{"compound": "tetragonal AuCu₂", "space_group": "I4/mmm", "method": "PBEsol", "near-Fermi-level density of states (DOS, window half-width ≈ 0.2 eV) [states/eV per atom]": 0.301, "mean Fermi speed [10⁵ m/s]": 10.30}
{"compound": "rhombohedral NiAl₄", "space_group": "R3̄m", "method": "BLYP", "near-Fermi-level density of states (DOS, window half-width ≈ 0.2 eV) [states/eV per atom]": 0.401}
{"compound": "monoclinic Ba₂TiRuO₆", "space_group": "C2/m", "method": "PBE", "near-Fermi-level density of states (DOS, window half-width ≈ 0.2 eV) [states/eV per atom]": 0.284, "spin polarisation in the vicinity of the Fermi level [%]": -35.42, "maximum atom-resolved spin moment [Bohr magnetons]": 1.314}
{"compound": "tetragonal InAgF₂Cl₂", "space_group": "P4mm", "system": "under 1 GPa", "method": "r²SCAN", "near-Fermi-level density of states (DOS, window half-width ≈ 0.2 eV) [states/eV per atom]": 0.184}
{"compound": "trigonal Ir₄CoAl₃", "space_group": "P3m1", "method": "PBE", "near-Fermi-level density of states (DOS, window half-width ≈ 0.2 eV) [states/eV per atom]": 0.620, "spin polarisation in the vicinity of the Fermi level [%]": -6.19, "maximum atom-resolved spin moment [Bohr magnetons]": 1.033}
{"compound": "TaS2", "system": "sheet", "method": "PBEsol", "near-Fermi-level density of states (DOS, window half-width ≈ 0.2 eV) [states/eV per atom]": 0.733, "in-plane ⟨Y_2D⟩ [N/m]": 107.7}
{"compound": "TiCoGe", "space_group": "P-62m", "method": "PBEsol", "near-Fermi-level density of states (DOS, window half-width ≈ 0.2 eV) [states/eV per atom]": 0.812, "spin polarisation in the vicinity of the Fermi level [%]": 5.89, "maximum atom-resolved spin moment [Bohr magnetons]": 0.130}
{"compound": "trigonal ordered Ga₀.₅Al₀.₅Bi", "space_group": "P3m1", "system": "under uniaxial strain of -4.5% in the [0001] direction, other dimensions fixed", "method": "PBE", "near-Fermi-level density of states (DOS, window half-width ≈ 0.2 eV) [states/eV per atom]": 0.056, "E(ε) − E(0) [meV atom⁻¹]": 18.02, "tension-positive uniaxial stress [GPa]": -3.950}
{"compound": "trigonal VMoS₃Se", "space_group": "P3m1", "method": "PBE+D3(BJ)", "near-Fermi-level density of states (DOS, window half-width ≈ 0.2 eV) [states/eV per atom]": 0.249, "spin polarisation in the vicinity of the Fermi level [%]": -28.97, "maximum atom-resolved spin moment [Bohr magnetons]": 0.647}
{"compound": "tetragonal V₂RuFe", "space_group": "P4/mmm", "method": "LAK", "remark": "doubtful", "near-Fermi-level density of states (DOS, window half-width ≈ 0.2 eV) [states/eV per atom]": 0.935, "spin polarisation in the vicinity of the Fermi level [%]": 7.62, "maximum atom-resolved spin moment [Bohr magnetons]": 2.313}
{"compound": "B2 MgSc", "space_group": "Pm-3m", "system": "+2% uniaxial strain along [110]", "method": "LDA", "near-Fermi-level density of states (DOS, window half-width ≈ 0.2 eV) [states/eV per atom]": 1.274, "mean Fermi speed [10⁵ m/s]": 2.794, "E(ε) − E(0) [meV atom⁻¹]": 1.626, "tension-positive uniaxial stress [GPa]": 1.383}
{"compound": "tetragonal Pb₂NbSnO₆", "space_group": "P4/mmm", "method": "PBE", "near-Fermi-level density of states (DOS, window half-width ≈ 0.2 eV) [states/eV per atom]": 0.357}
{"compound": "monoclinic Pb₂Ge₂Se₃Te₃", "space_group": "Cm", "system": "+1.5% axial strain in the [010] direction", "method": "LDA", "near-Fermi-level density of states (DOS, window half-width ≈ 0.2 eV) [states/eV per atom]": 0.501, "E(ε) − E(0) [meV atom⁻¹]": 0.803, "tension-positive uniaxial stress [GPa]": 0.630}
{"compound": "TiW", "space_group": "Cmmm", "system": "+1.2% shear strain between [010] and [100]", "method": "PBE", "near-Fermi-level density of states (DOS, window half-width ≈ 0.2 eV) [states/eV per atom]": 1.410, "mean Fermi speed [10⁵ m/s]": 3.984, "E(ε) − E(0) [meV atom⁻¹]": 0.569, "τ [GPa]": 0.926}
{"compound": "rhombohedral TiCoGe₂Si₂", "space_group": "R3m", "method": "PBE", "near-Fermi-level density of states (DOS, window half-width ≈ 0.2 eV) [states/eV per atom]": 0.377}
{"compound": "NbWS₂Se₂", "system": "two-dimensional structure, -0.75% equibiaxial in-plane strain", "method": "PBE", "near-Fermi-level density of states (DOS, window half-width ≈ 0.2 eV) [states/eV per atom]": 0.577, "E(ε) − E(0) [meV atom⁻¹]": 1.141, "avg. in-plane σ_2D (tension > 0) [N/m]": -0.663}
{"compound": "trigonal Pt₂Bi₂Te₅", "space_group": "P3̄m1", "method": "rev-vdW-DF2", "near-Fermi-level density of states (DOS, window half-width ≈ 0.2 eV) [states/eV per atom]": 0.521}
{"compound": "melonite (nickel ditelluride)", "system": "-2% axial strain in the [0001] direction", "method": "LDA", "near-Fermi-level density of states (DOS, window half-width ≈ 0.2 eV) [states/eV per atom]": 0.504, "mean Fermi speed [10⁵ m/s]": 6.158, "E(ε) − E(0) [meV atom⁻¹]": 2.296, "tension-positive uniaxial stress [GPa]": -1.548}
{"compound": "rhombohedral Ru₅Ir", "space_group": "R32", "system": "-2% axial strain in the [112̄0] direction", "method": "PBEsol", "near-Fermi-level density of states (DOS, window half-width ≈ 0.2 eV) [states/eV per atom]": 0.811, "E(ε) − E(0) [meV atom⁻¹]": 9.365, "tension-positive uniaxial stress [GPa]": -11.37}
{"compound": "orthorhombic AuYH₄", "space_group": "Cmmm", "system": "under 4.5 GPa", "method": "optB88-vdW", "remark": "doubtful: the k-mesh, or the interpolation on it, may be too coarse", "near-Fermi-level density of states (DOS, window half-width ≈ 0.2 eV) [states/eV per atom]": 0.086}
{"compound": "rhombohedral ordered Zr₀.₅Ti₀.₅N", "space_group": "R3̄m", "method": "LDA", "near-Fermi-level density of states (DOS, window half-width ≈ 0.2 eV) [states/eV per atom]": 0.389, "mean Fermi speed [10⁵ m/s]": 6.735}
{"compound": "trigonal TaCrTiC", "space_group": "P3̄m1", "system": "under 15 GPa", "method": "r²SCAN", "near-Fermi-level density of states (DOS, window half-width ≈ 0.2 eV) [states/eV per atom]": 0.843}
{"compound": "hexagonal SnReS₄", "space_group": "P6̄m2", "system": "+3% axial strain in the [11̄00] direction", "method": "optB88-vdW", "near-Fermi-level density of states (DOS, window half-width ≈ 0.2 eV) [states/eV per atom]": 0.329}
{"compound": "rhombohedral TiTaC₂", "space_group": "R3m", "system": "+2% isotropic strain within the (0001) plane", "method": "PBE", "near-Fermi-level density of states (DOS, window half-width ≈ 0.2 eV) [states/eV per atom]": 0.359, "mean Fermi speed [10⁵ m/s]": 4.723, "E(ε) − E(0) [meV atom⁻¹]": 9.882, "average in-plane stress (σ_xx + σ_yy)/2 (tensile > 0) [GPa]": 5.764}
{"compound": "trigonal HfTaC", "space_group": "P3m1", "method": "PBEsol", "near-Fermi-level density of states (DOS, window half-width ≈ 0.2 eV) [states/eV per atom]": 0.959, "mean Fermi speed [10⁵ m/s]": 2.938}
{"compound": "rhombohedral Ag₂Nb₂O₃Se₃", "space_group": "R3", "method": "PBE", "near-Fermi-level density of states (DOS, window half-width ≈ 0.2 eV) [states/eV per atom]": 0.520}
{"compound": "ZrSnSe2Te2", "space_group": "P-6m2", "system": "at 3 GPa", "method": "MS2", "near-Fermi-level density of states (DOS, window half-width ≈ 0.2 eV) [states/eV per atom]": 0.379}
{"compound": "cubic gallium bismuthide", "space_group": "F4̄3m", "system": "using the GaSb cell parameters", "method": "LDA", "remark": "doubtful", "near-Fermi-level density of states (DOS, window half-width ≈ 0.2 eV) [states/eV per atom]": 0.065}
{"compound": "L10 NiCu", "space_group": "P4/mmm", "system": "+4.5% biaxial strain in the (100) plane, other dimensions held", "method": "LDA", "remark": "doubtful", "near-Fermi-level density of states (DOS, window half-width ≈ 0.2 eV) [states/eV per atom]": 1.175}
{"compound": "tetragonal Sr₂RuTaO₆", "space_group": "P4/mmm", "system": "+2.25% axial strain in the [110] direction", "method": "PBEsol", "near-Fermi-level density of states (DOS, window half-width ≈ 0.2 eV) [states/eV per atom]": 0.271, "spin polarisation in the vicinity of the Fermi level [%]": -35.31, "maximum atom-resolved spin moment [Bohr magnetons]": 0.602, "E(ε) − E(0) [meV atom⁻¹]": 3.990, "tension-positive uniaxial stress [GPa]": 4.690}
{"compound": "cubic HfNb₃N₄", "space_group": "Pm3̄m", "method": "PBE", "near-Fermi-level density of states (DOS, window half-width ≈ 0.2 eV) [states/eV per atom]": 0.452}
{"compound": "trigonal ZrNbWC₃", "space_group": "P3m1", "method": "SCAN", "near-Fermi-level density of states (DOS, window half-width ≈ 0.2 eV) [states/eV per atom]": 0.342}